Simulation summary

Q: What does DFT-r2SCAN give for tetragonal Gd2Cu [I4/mmm]?
A: The V/N is 25.0 Å^3/atom.

Q: What does DFT-HSE06 give for CaPt7(SO4)8 [P-1]?
A: The V/N is 15.3 Å^3/atom.